Calculated properties

Formula & Symmetry & Theory & Result \\
\hline
CdNiSnO₄ & Imma, no. 74 & HSE06 & sizes of the largest moments within atomic spheres (Ni) 1.72 μB \\
TaRh₂Pd & P4/mmm, no. 123 & r2SCAN & absorption of a small sphere in water (400 to 700 nm) 6.5 μm²/μm³; absorption of a small sphere in water (700 to 1350 nm) 3.1 μm²/μm³ \\